Simulation summary

Task: estimate the DFT (PBE) result for neutral C on the N site in TaTiCN (No. 123) (calculated in a cell of 32 atoms).
Answer: density of states within about 0.4 eV of the Fermi level 0.350 states/eV per atom

Task: estimate the DFT-LDA result for HfSSe (No. 156).
Answer: volume 22 Å³/atom